* BaZn2(AsO4)2 [No. 14], temperature: 300: PBEsol share of the heat-carrying phonons' scattering that is by four-phonon collisions at 300 K by the Boltzmann equation in PBEsol 34.1 %, free path beyond which half of the heat is carried at 300 K by the Boltzmann equation in PBEsol 20.5 nm